DFT results

| Compound | Symmetry | System | Theory | Remark | Result |
|---|---|---|---|---|---|
| Ti₇Cl₁₆ | Pnnm | - | optB88-vdW//rev-vdW-DF2 | not checked against measurements; open d shells are described poorly without a U | enthalpy of formation at 298 K from solid Ti and Cl₂ gas at 1 bar (harmonic approximation) -1.808 eV/atom |
| gas-phase ligand-exchange reaction WCl₆ + SiH₂I₂ → WCl₅I + SiH₂ClI | - | - | PW6B95-D3(BJ)//ωB97X-D3(BJ) | not checked against measurements | enthalpy of the singlet transition state relative to the separated reactants at 298 K 123.9 kJ/mol |
| (CH₃)₃CNH(a) → (CH₃)₃CN(a) + H(a) on the Si-terminated (112) face of the tetragonal polymorph of WSi₂ | - | - | r2SCAN+rVV10//rev-vdW-DF2 | not checked against measurements | reaction energy at infinite separation of the adsorbed species -0.17 eV |
| gas-phase dissociative electron attachment e⁻ + ScMe2(OH) → ScMe2⁻ + OH | - | - | CCSD(T)//ωB97X-D3(BJ) | not checked against measurements; spin-contaminated | thermodynamic threshold (T = 0 K) 4.78 eV |
| RhAl | Pm3̄m | nitrogen at an interstitial site, another low site, N next to 2 Al and 4 Rh, 1.49 Å from the nearest ideal Al site | RPBE on rescaled r2SCAN geometries | not checked against measurements | E − E_ref (no ZPE, ref. = most stable site in r2SCAN, with N adjacent to 2 Rh + 4 Al) 0.02 eV |
| H at the coincidence interface of Rh(111) with O-terminated α-quartz SiO2(0001) | - | most stable site, one solute atom per 0.81 nm², matched at 13:4 surface cells, rotated by 13.9°, SiO2 strained by -1.5% and -1.5% | r2SCAN | an idealized interface, with no sites tried inside the SiO2 | distance from the H solute to the nearest O atom 1.02 Å; q_Bader of the H solute 0.67 e; Voronoi volume V_V of solute H 10.3 Å3 |
| wurtzite AlN | P6₃mc | phosphorus at the nitrogen position, neutral, 1e20 defects/cm³ | r2SCAN + T-matrix and Boltzmann transport | this method missed its lab check | mean phonon scattering rate at 2 THz due solely to defect-induced IFC changes 0.21 ns⁻¹; mean phonon scattering rate at 3 THz due solely to defect-induced IFC changes 1.3 ns⁻¹; mean phonon scattering rate at 4 THz due solely to defect-induced IFC changes 5.7 ns⁻¹; mean phonon scattering rate at 6 THz due solely to defect-induced IFC changes 110 ns⁻¹; mean phonon scattering rate at 8 THz due solely to defect-induced IFC changes 92 ns⁻¹; mean phonon scattering rate at 12 THz due solely to defect-induced IFC changes 68 ns⁻¹ |
| amorphous InGaZnO_x (In/Ga/Zn molar ratio 1/2/1) | - | O atom (bonded to 2 Ga and 1 Zn; 2.61 Å from the defect) at interstitial H (charge +1; as a hydroxyl; nearest metals Zn at 2.4 Å, Zn at 2.5 Å, Zn at 2.7 Å, Ga at 3.1 Å and Ga at 3.1 Å) | r2SCAN | not checked against measurements; a learned potential made the glass; without the cell's charged background, about 0.2 eV higher per unit of positive charge; with the core hole its sign may differ | initial-state O 1s core-level shift (CLS) from the mean O binding energy in the defect-free film 0.34 eV; initial-state contribution to the O 1s binding energy shift, referenced to the same atom with no defect present 0.16 eV |
| indium gallium oxide (amorphous, 1 In per 2 Ga) | - | Ga atom (bonded to 4 O at 1.83 to 1.88 Å), defect-free, quenched sample 2 | HSE06 on r2SCAN geometries | such values missed their lab check; a learned potential made the glass | gallium-71 quadrupolar coupling C_Q 12.8 MHz |
| fluorinated (010)-oriented beta-phase Ga₂O₃, fluorine areal density 11.6×10¹⁴ cm⁻² | - | reaction GaBr2* + F* → Ga vacancy + GaFBr2(g) at a top Ga atom (originally bonded to 3 F and 2 O), 1.37 nm² cell | rev-vdW-DF2//r2SCAN+rVV10 | not checked against measurements; a state may be metastable; the surface is metastable, as it has a lower form | desorption energy of the volatile etch product 3.56 eV |
| a single Al adatom on Si(100)-(2×1), with one H on each dimer atom | - | - | HSE06+D3(BJ)//r2SCAN+rVV10 | the same calculation in r2SCAN+rVV10 missed its lab check on metal adatoms | adatom adsorption energy E_ads (gas-phase atom as zero, negative if bound) -1.329 eV |
| the third intermediate in the aqueous cleavage of the Si-O bond of SiF3-OSi(OH)3 (a cluster model of SiO2) by acid hydrolysis with H3O⁺ | - | 3 further explicit waters, etchant at 1 mol/L, associative path; at this point: adduct | ωB97M-V/SMD//B3LYP-D4 | - | WBI(Si–O_leaving) 0.38; IAO-derived charge of the silicon center 2.05 e; q_IAO(leaving O) -0.85 e |
| NiSi (100) surface | Pnma | MnP-type structure, axes b < a < c, 15.3 Å slab, relaxed in the 1×1 cell, cut between atomic planes 0.87 Å apart, with Ni outermost on one side and Si on the other | r2SCAN | r2SCAN probably overstates the clean faces' magnetism | work function (on the side cut with Ni outermost) 4.81 eV; work function (on the side cut with Si outermost) 5.12 eV |
| zinc-blende Si₀.₅Ge₀.₅ | - | sulfur at the silicon position, an ordered alloy, charge +2, atom: Ge with 3 Si at 2.41 Å and 1 S at 2.51 Å, 2.5 Å from the defect | r2SCAN ΔSCF | such values missed their lab check; one k-point can split like atoms by about 0.3 eV | initial-state contribution to the Ge 2p core-level shift relative to the perfect crystal 1.23 eV |
| amorphous InGaZnO₄ quenched at 3 K/ps | - | O atom (bonded to 2 In and 2 Ga at 1.86 to 2.16 Å), defect-free, quenched sample 5 | r2SCAN | such values missed their lab check; a learned potential made the glass | ¹⁷O NMR quadrupolar coupling parameter C_Q -3.03 MHz; asymmetry η_Q of the quadrupole coupling tensor 0.49 |
| amorphous-phase In₂O₃ | - | O atom (bonded to 4 In; 3.80 Å from the defect) (the lower in coupling of 2 such) at interstitial H (charge -1; as a hydroxyl; nearest metals In at 2.9 Å, In at 2.9 Å, In at 2.9 Å, In at 3.0 Å and In at 3.0 Å) | HSE06 on r2SCAN geometries | such values missed their lab check; a learned potential made the glass; it may ionize in a larger cell; metals trap two of the electrons, and in HSE06 such forms are almost never as stable as charge +1; includes a lasting rearrangement of the glass | ¹⁷O NMR quadrupolar coupling parameter C_Q -2.35 MHz |
| lone Mo adatom on the Sn-alloyed Ru(0001) surface, with Sn in 25% of top-layer sites | - | - | PBEsol | the added element's arrangement is assumed | distance to the closest Ru atom at the energetically most favorable site 2.32 Å; height above the topmost atom of the clean surface at the most stable adsorption site 1.13 Å; Bader charge in the ground-state adsorption site 0.43 e; magnitude of the adatom's Hirshfeld magnetic moment (spin only) at the lowest-energy site 0.00 Bohr magnetons |
| TaN | P6̄2m | vacancy-mediated tantalum self-diffusion, self-diffusion | PBEsol on r2SCAN geometries | not checked against measurements; activation energies built on it missed their lab check | in-plane migration barrier, (001) plane 3.54 eV; upper bound on the migration barrier for three-dimensional diffusion 4.14 eV |
| O-site vacancy in 1:1 Ga:Zn amorphous oxide (cation atomic ratio) | - | 162-atom sample no. 5 | r2SCAN + transition-state theory | a learned potential made the glass; not checked against measurements; a lower path may be missing | log10 defect diffusivity (cm²/s), 100 °C, E_F at conduction band minimum, trapping at q = 0 -22.5; log10 defect diffusivity (cm²/s), 200 °C, E_F at conduction band minimum, trapping at q = 0 -18.1; log10 defect diffusivity (cm²/s), 300 °C, E_F at conduction band minimum, trapping at q = 0 -15.2; log10 defect diffusivity (cm²/s), 400 °C, E_F at conduction band minimum, trapping at q = 0 -13.2 |
| rutile GeO₂ | P4₂/mnm | nitrogen at the oxygen position, charge +2, spin 1/2, about C1 symmetry | HSE06 | this charge is never the stable one | sum of Ge atomic spin populations 0.00 electrons; sum of N atomic spin populations 0.79 electrons; sum of O atomic spin populations 0.21 electrons |
| (101̄5) symmetric tilt boundary about the [12̄10] axis in hexagonal close-packed Re | - | - | RPBE | the same calculation in r2SCAN missed its lab check; may depend on the cell's size | GB energy 1.566 J m-2 |
| freestanding (011)-oriented monoclinic Hf₀.₅Zr₀.₅O₂ (P21/c) thin film with a thickness of 12 cation layers | - | Hf and Zr in alternate planes, bare | r2SCAN+rVV10 | not checked against measurements | longitudinal surface stress along the 5.11 Å edge of the surface cell (negative if compressive) -1.51 N/m; surface stress σ_s perpendicular to the 5.11 Å cell vector (negative if compressive) 2.10 N/m; magnitude of the shear component of the surface stress along the 5.11 Å axis 0.24 N/m |
| tmeda adsorbed on Si-terminated CoSi2(111) precovered with 2.7 Co per nm² | - | 1.12 nm² cell, tmeda: tetramethylethylenediamine | rev-vdW-DF2 | this method missed its lab check on clean surfaces | adsorption energy E_ads (negative = bound) -2.27 eV; change in adsorption energy relative to the clean surface (positive = weaker binding) -0.63 eV |
| reaction MoCpN(CO)* → MoCpN* + CO* on Mo(110) | - | - | RPBE//rev-vdW-DF2 | the top lies below the separated reactants or products | E_TS − E_IS, with the adsorbed reactant as initial state 0.61 eV |